formula & symmetry & case & functional & result \\
\hline
BaLuP2O8 & P-3m1 & +1% biaxial strain in the (0001) plane & BEEF-vdW & density of states within about 0.4 eV of the Fermi level 0.834 states/eV per atom; energy relative to the unstrained cell 1.328 meV/atom; mean in-plane stress, positive in tension 1.396 GPa \\
Ti2Sn2SSe7 & P3m1 & - & r2SCAN+D3(BJ) & density of states within about 0.4 eV of the Fermi level 0.413 states/eV per atom \\
UWB4 & Cmmm & +2% biaxial strain in the (001) plane & DFT (PBEsol) & density of states within about 0.4 eV of the Fermi level 0.861 states/eV per atom; spin polarisation near the Fermi level 14.70 %; energy relative to the unstrained cell 10.61 meV/atom; mean in-plane stress, positive in tension 8.071 GPa \\
ordered Sr2Ir2GaSi0.5Ge0.5 & #107 & uniaxial strain ∥ [100]: +2.4% & DFT (r2SCAN) & density of states within about 0.4 eV of the Fermi level 0.447 states/eV per atom; energy relative to the unstrained cell 6.085 meV/atom; uniaxial stress, positive in tension 3.451 GPa \\
La2SbSe & #74 & - & AM05 & density of states within about 0.4 eV of the Fermi level 0.441 states/eV per atom \\
Nb11Mo & #71 & - & DFT (LDA) & density of states within about 0.4 eV of the Fermi level 1.334 states/eV per atom \\
BaPdSn2 & #62 & - & MGGAC & density of states within about 0.4 eV of the Fermi level 0.393 states/eV per atom \\
TiVO4 & #109 & uniaxial strain ∥ [100]: +2% & DFT (PBEsol) & density of states within about 0.4 eV of the Fermi level 0.344 states/eV per atom; spin polarisation near the Fermi level 78.90 %; largest spin moment on one atom 1.002 μB; energy relative to the unstrained cell 4.412 meV/atom; uniaxial stress, positive in tension 7.251 GPa \\